Calculated properties

Compound	Space group	Case	Theory	Remark	Shortest Br-Ni interatomic distance [Å]	Br–vacancy distance (vacancy on the nearest ideal Al site) [Å]
Ni3Al	Pm-3m	one Br atom captured by the Al monovacancy, nearest neighbors of Br: 12 Ni	r2SCAN meta-GGA	run without spin, though r2SCAN would give the crystal moments	2.55	0.00